DFT results

We ran r²SCAN on O-site N in amorphous In-Zn mixed oxide ([In]:[Zn] = 1:3) (charge -1, as a nitride ion, with N bonded to Zn at 1.91 Å, Zn at 1.93 Å, Zn at 1.93 Å, Zn at 1.96 Å) (remark: a learned potential made the glass) and found that its highest harmonic wavenumber of the defect with the host atoms frozen is 596 1/cm and its Bader charge on that N atom is -1.50 e.

When MoF6 adsorbed on chlorinated rutile TiO2(110), with 2.6 terminal Cl and 2.6 bridging Cl per nm² (coverage 0.87 per nm², intact) is calculated with rev-vdW-DF2//r²SCAN+rVV10 (remark: not checked against measurements; depends on the slab's thickness), the adsorbate binding energy Eb (more negative = stronger binding) is -0.58 eV.

We ran r²SCAN-D4//ωB97X-D3(BJ) on the gas-phase dissociative electron attachment e⁻ + RuCpH(CO)2 → RuH(CO)2 + Cp⁻ (remark: not checked against measurements) and found that its thermochemical threshold at 0 K is 2.80 eV.

We ran GGA-PBEsol on P segregated at the Σ3 (112)[1-10] symmetric tilt grain boundary in fcc Cu (1 solute atom per 0.63 nm²) (remark: the same calculation in r2SCAN missed its lab check) and found that its solute segregation energy to the lowest-energy site from a substitutional site in bulk Cu (negative if bound) is -0.33 eV.

When one impact of a neutral 5 eV F atom on monoclinic-phase HfO2(-111) without adsorbates (incident along the normal, aimed at a point 0.1 Å from the highest Hf atom, on a line that passes 1.69 Å from O at the top and 0.10 Å from Hf 0.9 Å below the top, slab at 0 K, depths below the host's highest atom, negative above it) is calculated with r²SCAN molecular dynamics (remark: one trajectory, not a mean), the instantaneous depth of the bombarding particle 49.2 fs into the trajectory is -1.29 angstrom, the instantaneous depth of the bombarding particle 60.7 fs into the trajectory is -1.91 angstrom and the instantaneous depth of the bombarding particle 74.4 fs into the trajectory is -2.53 angstrom.

When the gas-phase dissociative electron attachment e⁻ + CuCp(py) → Cu(py)⁻ (as loosely held pieces) + Cp (py: pyridine) is calculated with B2GP-PLYP-D3(BJ)//ωB97X-D3(BJ) (remark: not checked against measurements), the thermochemical threshold at 0 K is 2.65 eV.

We ran r²SCAN on r²SCAN+rVV10 geometries on one H2 molecule in bridged organosilica glass (SiCOH) with 25% CH2 and 75% O bridges (simulated as Si32C16O48H32) (remark: not checked against measurements; the glass is a bond-switching model; in some cells the top is approximate, as no saddle converged) and found that its gas permeation barrier, taken as the maximum insertion energy along the easiest path through the glass with respect to the free gas (median of 5 supercells) is 0.33 eV and its migration barrier from the lowest-energy site to the highest saddle point on the most favorable path through the glass, median across 5 simulation cells is 0.37 eV.

We ran transition-state theory on ωB97M-V//r²SCAN+rVV10 with a CCSD(T) cluster correction on the etch step (*NH)(*O)2SiF + CH3F(g) → (*O)2SiF2···*NH(CH3) (CH3F adding across the Si-N back bond; NH in place of one of the site's O neighbours) on α-cristobalite SiO2(101) with a single-silanol density of 4.9 × 10^14 cm⁻² (1.63 nm² surface cell) (remark: r2SCAN+rVV10 missed its lab check on barriers) and found that its log10 of the rate of passing over the activation barrier in s⁻¹ per available site, gas reactant at 1 Torr, 25 °C is -40.9, its log10 of the rate of passing over the activation barrier in s⁻¹ per available site, gas reactant at 1 Torr, 250 °C is -22.7, its log10 of the rate of passing over the activation barrier in s⁻¹ per available site, gas reactant at 1 Torr, 600 °C is -12.8, its lg(k/s⁻¹) at 25 °C, reactant already adsorbed is -35.4, its lg(k/s⁻¹) at 250 °C, reactant already adsorbed is -15.3 and its lg(k/s⁻¹) at 600 °C, reactant already adsorbed is -4.6.

When the aqueous cleavage of the Si-C bond of Si(OH)F2-CH3 (a cluster model of a low-k organosilicate) by water (3 further explicit waters, in pure water, associative path) is calculated with ωB97M-V/SMD//B3LYP-D4 (remark: this method missed its lab check), the overall free-energy barrier ΔG‡ (25 °C, largest climb from the reactants or any earlier minimum) is 164.6 kJ/mol and the decadic logarithm of the Eyring–Polanyi rate per bond in s⁻¹ at 25 °C in neat water is -16.0.

We ran rev-vdW-DF2 on Mo(PF3)4 on the (110) surface of molybdenum and found that its q_Bader(ads) is -1.26 e, its ΔWF on adsorption, 1.75 nm² per adsorbate is 0.56 eV and its highest unscaled harmonic adsorbate frequency ω_max is 840 1/cm.

We ran r²SCAN on an O atom (bonded to 2 Ga and 1 Zn; 3.70 Å from the defect) at interstitial H (charge +1; as a hydroxyl; nearest metals Zn at 2.3 Å, Ga at 2.4 Å, Zn at 2.6 Å, Zn at 2.8 Å and Ga at 3.1 Å) in amorphous ternary oxide containing gallium and zinc in a mole ratio of 2 to 1 (remark: not checked against measurements; a learned potential made the glass; without the cell's charged background, about 0.2 eV higher per unit of positive charge; with the core hole its sign may differ) and found that its O 1s binding energy shift in the initial-state approximation, relative to the O mean in the pristine film is 0.33 eV and its change in the atom's initial-state O 1s binding energy on introducing the defect is 0.13 eV.

When an interstitial hydrogen atom in CuAu-type GaInAs2 (In and Ga in alternate (001) planes (the real alloy is mostly random), charge +1, atom: Ga with 3 As at 2.41 to 2.43 Å, 2.0 Å from the defect) is calculated with PBEsol ΔSCF on r²SCAN geometries (remark: such values missed their lab check, which had only other elements; one k-point can split like atoms by about 0.3 eV), the ΔBE(Ga 2p) vs. defect-free bulk is 0.61 eV.